Simulation summary

| formula | symmetry | system | method | remark | result |
|---|---|---|---|---|---|
| GaInZnO4 | R3m, No. 160 | O-site Se, ordered model, O site with 1 Ga and 3 Zn nearest neighbors, neutral defect density 1e20 cm⁻³, isotropic average | r2SCAN + T-matrix and Boltzmann transport | this method missed its lab check; the real, disordered material conducts heat much less well | lattice thermal conductivity κ_L at 200 K 30.9 W m⁻¹ K⁻¹; lattice thermal conductivity κ_L at 400 K 14.2 W m⁻¹ K⁻¹; lattice thermal conductivity κ_L at 600 K 9.41 W m⁻¹ K⁻¹ |
| alpha-Al2O3 | R-3c | vacancy on O's site, charge +2, no free-carrier scattering, 1e20 defects/cm³, averaged over directions | PBEsol (partly with r2SCAN force constants) + T-matrix and Boltzmann transport | the same calculation in r2SCAN missed its lab check on dopants that give free carriers; the defect's scattering is probably a little low; a lower structure may have been missed; this charge state may not be the stable one | loss of lattice thermal conductivity (LTC) at room temperature 17 %; defect contribution to the thermal resistivity at room temperature 5.8 m K/kW |
| V_O near the a-HfO2/a-InGaZn4O7 interface | - | 5.5 Å into the amorphous HfO2 from interface 2, total charge +2, reaction: H in the O vacancy + H on a nearby anion → the vacancy + H2 | HISS | one path at one site in one model; the H2 is bound to the site; more than one step, with one saddle converged; the reactants have a lower arrangement; not checked against measurements | activation energy of the forward reaction 1.89 eV |
| pristine TiN(100) | - | reaction RuO4 → RuO3* + O* at a full inhibitor layer of butanal (bound by butanal → C4H7O* + ½ H2; 5.6 per nm²), supercell area 1.78 nm², p_gas = 10 Pa | transition-state theory on rev-vdW-DF2//r2SCAN+rVV10 | not checked against measurements; a higher saddle may lie on the way; each molecule is taken to wait as the bound ion; from a constrained structure, not a true saddle; its electronic state is in doubt; other bonds change too; the inhibitors move aside, over an unknown barrier; the top may be a constrained point on the way into the layer; with estimated vibrations | log10 of the reverse rate constant in s⁻¹ at 250 °C -44.0 |
| Ge(100)-(2×1) with the dangling bond of every dimer atom saturated by one H | - | Mo atom (in ClMoO2; bonded to 2 O and Cl, and to Ge of the surface) of the adsorbed product of the step Ge-H* + MoO2Cl2 → Ge-MoO2Cl* + HCl, 0.78 nm⁻² coverage | r2SCAN ΔSCF on r2SCAN+rVV10 geometries | its lab check passed, but had no case like this; its calibration, in a metal, may not carry over; the product may have lower forms; less sure, as electrons probably drifted into a level that the hole pulls down; less sure for a transition metal in a compound | binding energy E_b of the molybdenum 3d5/2 level with respect to the vacuum level of the surface without adsorbates (calibrated to one measured line) 235.17 eV |
| a single Cu adatom at an A step (with a square microfacet), with Ge in every second site of its edge, of Cu(111) | - | - | transition-state theory on r2SCAN+rVV10 | this method missed its lab check on barriers; the added element's arrangement is assumed; only a scale, as the barrier is under 3 kT | single-path rate of terrace migration by hopping at 100 °C 1.1e+11 s⁻¹; single-path rate of terrace migration by hopping at 250 °C 2.6e+11 s⁻¹; single-path rate of terrace migration by hopping at 400 °C 4.1e+11 s⁻¹ |
| an O vacancy near the interface of Al2O3 on Al0.25Ga0.75N(0001) | - | 1.7 Å into the amorphous Al2O3 from interface 2, the N face, (000-1), of Al0.25Ga0.75N against Al2O3, at a site bonded to 3 Al, Fermi level at the VBM of Al0.25Ga0.75N, against O2 molecules | HISS | one site in one model; a lower structure may be missing; not checked against measurements | formation energy for a defect charge of +2 0.67 eV |
| Ti-substituted Pca2₁ HfO2, 3.12% of cation sites | - | fully relaxed Hf31TiO64 supercell, one special quasi-random structure | HSE06 hybrid DFT | not checked against measurements | mean high-frequency relative permittivity 4.47 |
| reaction Rh(MeCp)(chd)* → Rh(cyclo[CH2CHCHCHCHCH])(MeCp)* + H* on Rh(211) | - | chd: 1,3-cyclohexadiene | harmonic transition-state theory on r2SCAN+rVV10//rev-vdW-DF2 | the same calculation in rev-vdW-DF2 missed its lab check on barriers; a bond is so stretched that an adsorbate may be little more than its pieces; DFT didn't follow the whole path; the slab's lower magnetic state isn't used | log10 of the site-normalized backward rate constant in s⁻¹ at unit coverages, 300 °C -8.6 |
| amorphous HfO2 with 6.7 OH per nm² | - | reaction C3H9OSi* + H* → C3H10OSi at a full inhibitor layer of (diethylamino)trimethylsilane (bound by SiMe3(NEt2) + H* → SiC3H9* + C4H11N; 2.5 per nm²), 1.19 nm² cell | transition-state theory on rev-vdW-DF2//r2SCAN+rVV10 | r2SCAN+rVV10 missed its lab check on layers' densities and losses; one patch of a glass that a learned potential made; the loss may only thin the layer | log₁₀ of the net reaction rate per surface site (s⁻¹) at 150 °C, side reactions ignored -1.5; log₁₀ of the net reaction rate per surface site (s⁻¹) at 250 °C, side reactions ignored 2.4; log₁₀ of the net reaction rate per surface site (s⁻¹) at 350 °C, side reactions ignored 4.6; log₁₀ of the net reaction rate per surface site (s⁻¹) at 450 °C, side reactions ignored 5.9 |
| single Fe atom on free-standing graphene with a V4 pore formed by removing a C atom together with its three nearest neighbours, 6 rim atoms each capped by one H | - | at its final position after adsorption | r2SCAN+rVV10 | - | Bader charge of Fe 0.78 e; distance of closest approach between Fe and C atoms 2.00 angstrom |
| the reaction NbBr* → Nb* + Br* on Si-terminated NbSi2(10-12) | - | - | harmonic transition-state theory on rev-vdW-DF2 | this method missed its lab check on barriers | log10 k_f(200 °C) in s⁻¹ 1.5; log10 k_f(300 °C) in s⁻¹ 3.4; log10 k_f(400 °C) in s⁻¹ 4.7 |
| gas-phase reaction SeMe(OH) → SeMe + OH | - | - | a collision-limit estimate on ωB97M-V//PBE0-D3(BJ) | not checked against measurements | common logarithm of an upper bound on the high-pressure-limit rate constant in s⁻¹ at 200 °C -12.0; common logarithm of an upper bound on the high-pressure-limit rate constant in s⁻¹ at 300 °C -6.9; common logarithm of an upper bound on the high-pressure-limit rate constant in s⁻¹ at 400 °C -3.4 |
| the reaction MoCl4* → MoCl3* + Cl* on Mo(110) precovered with 10.7 H per nm² | - | 1.12 nm² cell | rev-vdW-DF2 | this method missed its lab check on clean surfaces' barriers | transition-state energy relative to the gas-phase reactant -4.20 eV; transition-state energy relative to that on the clean surface, both referenced to the gas phase 1.38 eV |
| SiH2I2 adsorbed on Si-terminated hexagonal MoSi2(10-11) | - | - | optB88-vdW//rev-vdW-DF2 | the same calculation in rev-vdW-DF2 missed its lab check | adsorption energy E_ads (negative = bound) -0.73 eV; formation energy referenced to gas-phase HI, SiH4 and H2 -2.09 eV |
| gaseous W(OH)2 | - | name: dihydroxotungsten | PBE0-D3(BJ)//ωB97X-D3(BJ) | not checked against measurements; a ground state's spin is unsure | first vertical ionization energy 6.86 eV; adiabatic IP 6.82 eV; adiabatic electron affinity E_ea 0.49 eV |
| gas-phase reaction Ru(cyclo[CHCHCHCHN])(EtCp) + Si(OH)(NH2)3 → Ru(OSi(NH2)3)(EtCp) + cyclo[CHCHCHCHNH] | - | second reactant: a molecular model of a silanol on nitride; surface modeled: silicon nitride | ωB97X-D3(BJ) | the new group bends back onto the metal, which a surface may not allow | newly formed Ru–O bond distance in product 1 2.02 angstrom; MBO(Ru–O) for the new bond in the first product 0.55; charge on Ru in the first product from Hirshfeld population analysis 0.34 e |
| wurtzite GaN containing 8.33 at.% lutetium relative to total cations | - | (0001) layer biaxially strained by -2%, one Ga44Lu4N48 quasirandom cell, no configurational averaging | r2SCAN+rVV10 | - | Q_Bader(Ga), mean 1.66 e; Q_Bader(Lu), mean 1.94 e; Q_Bader(N), mean -1.69 e |
| gas-phase dissociative ionization e⁻ + InEt2(hmds) → InEt2⁺ + hmds + 2 e⁻ | - | hmds: bis(trimethylsilyl)amido | ωB97M-V//ωB97X-D3(BJ) | not checked against measurements | 0 K thermochemical limit for the reaction 9.39 eV |
| adsorbed atomic Au on the Al-terminated surface of (001)-oriented P21/m AuAl | - | lowest-energy termination of the ideal cut, indices refer to the β = 92° cell | r2SCAN + transition-state theory with r2SCAN vibrations | this method missed its lab check on pure metals' adatoms; its lowest form is Al vacancy plus Al adatom plus Au adatom; a lower path may exist; this ideal face wouldn't be stable in equilibrium | log10 D_defect (cm²/s) at 300 °C, ⊥ [010] -11.0; log10 of the surface mass-transport diffusivity δD (cm³/s) at 100 °C across [010], stoichiometric crystal -27.2; log10 of the surface mass-transport diffusivity δD (cm³/s) at 300 °C across [010], stoichiometric crystal -21.2; log10 of the surface mass-transport diffusivity δD (cm³/s) at 400 °C across [010], stoichiometric crystal -19.5 |
| clean W(110) surface | - | reaction HfCp2Cl2 → C10H9Cl2Hf* + H* (by C-H scission; HfCp2Cl2 = dichlorobis(cyclopentadienyl)hafnium) at a full inhibitor layer of butanethiol (bound by BuSH → C4H9* + S* + ½ H2; 2.7 per nm²), 1.48 nm² periodic slab model | optB88-vdW//r2SCAN+rVV10 | not checked against measurements; the inhibitors move aside, over an unknown barrier | E_TS − E(separated reactants) 0.74 eV; energy barrier with respect to the adsorbed state 1.79 eV; change in transition-state energy due to the inhibitor (inhibited − uninhibited, most favorable site on each) 2.28 eV; energy of the adsorbed products relative to the separated reactants 0.07 eV |
| an isolated pair of neutral O and Xe atoms | - | lowest electronic state found, relative to the separate atoms | scalar-relativistic LDA | not checked against measurements | interatomic potential energy U(r) at r = 1.8 Å -0.932 eV; interatomic potential energy U(r) at r = 2 Å -0.863 eV; interatomic potential energy U(r) at r = 2.2 Å -0.310 eV; interatomic potential energy U(r) at r = 2.4 Å -0.435 eV; interatomic potential energy U(r) at r = 2.6 Å -0.426 eV; interatomic potential energy U(r) at r = 2.8 Å -0.355 eV |
| Al2O3 on Si3N4 (both amorphous) | - | mean line of the regular Al atoms inside the amorphous Al2O3 in a stack | r2SCAN ΔSCF on HSE06 geometries | one small model of the interface | Al 2p photoelectron binding energy E_b (from the a-Si3N4 valence-band top, scale anchored to one experimental line) 74.96 eV |
| interstitial H in amorphous In-Zn-O with an In/Zn atomic ratio of 1/1 | - | 162-atom supercell, sample 4 | HISS | a learned potential made the glass; the activation energy is too high, to judge by measurements; the highest saddle's energy is only estimated; corrected for the glass's own relaxation | long-range migration barrier from the lowest-energy site, charge state +1 1.47 eV |